Computed values

At the RPBE level, a W dopant on a Si site (WSi) in NiSi2 (nickel disilicide) (Fm-3m, cubic) (remark: not checked against measurements; the real crystal may never be dilute in its defects; only metastable, as the same atoms are lower as a pair) shows a relative formation energy of W (most stable site = 0) under extreme Ni-rich conditions, at which a native defect forms at no energy cost of 0.74 eV.